At the r2SCAN level, a S substitutional adjacent to O at an interstitial site in diamond-cubic germanium (at the measured lattice, charge +2) (remark: such values missed their lab check; one k-point can split like atoms by about 0.3 eV) shows an initial-state Ge 2p core-level shift ΔE_B with respect to the perfect crystal for the atom at 1.6 Å from the defect centre of 1.01 eV, an initial-state Ge 2p core-level shift (CLS) in binding energy vs. pristine bulk, mean over 2 atoms 2.8 Å from the defect centre of 1.26 eV, an initial-state Ge 2p core-level shift ΔE_B with respect to the perfect crystal for the atom at 3.2 Å from the defect centre of 0.26 eV, an initial-state Ge 2p core-level shift ΔE_B with respect to the perfect crystal for the atom at 3.5 Å from the defect centre of 0.42 eV, an initial-state ΔBE(Ge 2p) w.r.t. perfect crystal (one atom at r = 3.6 Å from defect center, 3rd highest value of 3 site types at this r) of 0.43 eV and a Ge 2p binding-energy shift from the defect-free crystal in the initial-state approximation (average of 2 atoms 3.6 Å from the defect center, 2nd highest shift of 3 distinct groups at that distance) of 0.50 eV.
According to r2SCAN, P replacing Ge adjacent to O at an interstitial site in zinc-blende SiGe (an ordered alloy, charge -1) (remark: such values missed their lab check; one k-point can split like atoms by about 0.3 eV) has an initial-state Ge 2p core-level shift (CLS) in binding energy vs. pristine bulk, mean over 4 atoms 3.3 Å from the defect centre of -0.52 eV, an initial-state Ge 2p core-level shift (CLS) in binding energy vs. pristine bulk, mean over 2 atoms 3.8 Å from the defect centre of -0.46 eV, an initial-state Ge 2p core-level shift ΔE_B with respect to the perfect crystal for the atom at 4.5 Å from the defect centre of -0.28 eV and an initial-state Ge 2p core-level shift ΔE_B with respect to the perfect crystal for the atom at 4.7 Å from the defect centre of -0.15 eV.